Computed values

compound, case, method, remark, result
pristine W(110), "(diisopropylamino)silane adsorbed on a full inhibitor layer of aniline (bound by aniline → C6H6N* + ½ H2; 2.0 per nm²), less one molecule per cell,, 1.48 nm² cell", rev-vdW-DF2//r²SCAN+rVV10, not checked against measurements, molecular adsorption energy (negative if bound) -3.23 eV
gas-phase dissociation Ge(tBu)Cl3 → Ge(tBu)Cl2 + Cl, -, B2GP-PLYP-D3(BJ)//ωB97X-D3(BJ), not checked against measurements, bond dissociation energy at 0 K 3.99 eV
gas-phase dissociative ionization e⁻ + Rh(EtCp)2 → Rh(EtCp)⁺ + EtCp + 2 e⁻, -, r²SCAN-D4//ωB97X-D3(BJ), not checked against measurements, thermochemical threshold energy at 0 K 10.04 eV
unfunctionalized TiN(100), "ordered monolayer of the phosphonic acid C6H7O3P (R-PO(OH)2 → RPO3H* + ½ H2, R = phenyl), 3.74 molecules per nm², 1 per cell", optB88-vdW on rev-vdW-DF2 geometries, this kind of calculation missed its lab check; such changes were mostly too negative; noisy by about 0.05 eV, change in work function on coating 0.20 eV
isolated system of one neutral boron atom and one neutral titanium atom, "lowest electronic state found, spin-unrestricted", scalar-relativistic r²SCAN, -, expectation value of S² (0.1 Å apart) 3.75; expectation value of S² (0.125 Å apart) 3.75; expectation value of S² (0.15 Å apart) 3.75; expectation value of S² (0.2 Å apart) 3.75; expectation value of S² (0.25 Å apart) 0.75; expectation value of S² (0.3 Å apart) 0.75
monoclinic (P21/c) Hf0.5Zr0.5O2 with Si on 6.25% of the cation sites, "clamped to the polar phase's (111) plane at +2% biaxial strain, in its own lowest orientation, one quasi-random Hf15Zr15Si2O64 cell", r2SCAN meta-GGA, not checked against measurements, "mean static permittivity (at fixed strain) 19.7; static permittivity normal to the film (at fixed strain, with its long axis at about 55° to the film's normal, its twofold axis at about 55° to the film's normal and the normal within its obtuse angle) 20.1; mean optical permittivity 4.73; lowest principal static permittivity (at fixed strain) 16.1; middle principal static permittivity (at fixed strain) 20.9; highest principal static permittivity (at fixed strain) 22.0"
SiHI on the Si-terminated (111) surface of C54-phase TiSi2, -, rev-vdW-DF2, this method missed its lab check, "formation energy (against SiH4(g), HI(g) and H2(g)) -1.39 eV"
polar orthorhombic (Pca21) HfO2 with In on 12.5% of the cation sites and compensating vacancies on 3.12% of the O sites, "stress-free, one quasi-random Hf28In4O62 cell, lowest unconstrained path found for polarization reversal in 32 formula units", HSE06 on r²SCAN+rVV10 geometries, not checked against measurements; the saddle is unconfirmed; may be too low, switching barrier 41.9 meV per formula unit
gaseous OsS, name: osmium monosulfide, PBE0-D3(BJ)//ωB97X-D3(BJ), "not checked against measurements; includes a large, rough spin-orbit shift", vertical electron affinity 2.22 eV; adiabatic electron affinity 2.23 eV; anion vertical detachment energy 2.24 eV
α-cristobalite SiO2(101) with 4.9 Q³ silanols/nm², "Cl atom (in Cl2HOZr; bonded to Zr; one of 2 alike) of the adsorbed product of the step O-ZrCl3* + H2O → O-ZrCl2(OH)* + HCl (earlier: ZrCl4 binds at O-H and loses Cl as HCl), coverage 0.61 per nm²", PBEsol ΔSCF on r²SCAN+rVV10 geometries, "its lab check passed, but had no case like this; the product may have lower forms", "core-level Cl 2p3/2 binding energy (from the vacuum level of the adsorbate-free surface, calibrated to one measured line) 204.20 eV"
non-crystalline In-Zn oxide of metal composition In:Zn = 1:1, "O atom (bonded to 2 In and 2 Zn; 3.48 Å from the defect) at interstitial H (charge -1; as a hydroxyl; nearest metals In at 2.7 Å, In at 2.7 Å, In at 2.9 Å, In at 3.1 Å and Zn at 3.1 Å)", r2SCAN meta-GGA, "not checked against measurements; a learned potential made the glass; it may ionize in a larger cell; metals trap two of the electrons, and in HSE06 such forms are almost never as stable as charge +1; includes a lasting rearrangement of the glass; without the cell's charged background, about 0.2 eV higher per unit of positive charge; with the core hole its sign may differ", initial-state O 1s binding-energy shift (relative to its element's mean in the defect-free film) 0.06 eV; initial-state O 1s binding-energy shift (relative to the same atom without the defect) -0.17 eV
H interstitial in an amorphous In-Ga mixed oxide (In:Ga = 2:1 by moles of metal), mean over sites, r2SCAN meta-GGA, "a learned potential made the glass; probably too shallow; leaves out levels buried in the valence band, so may be too shallow", filled Kohn-Sham level of H relative to the conduction band minimum (charge -1) -1.08 eV